monoclinic C13H10N2O (space group P21) was studied in HSE06 hybrid DFT, where its calculated minimum direct band gap equals 3.69 eV and its calculated Eg (with SOC) equals 3.43 eV.
Within HSE06 hybrid DFT, orthorhombic Cd(NH3)2B6O10N2H6 (space group Fdd2) is found to have a calculated minimum direct band gap of 6.14 eV and a calculated Eg (with SOC) of 6.14 eV.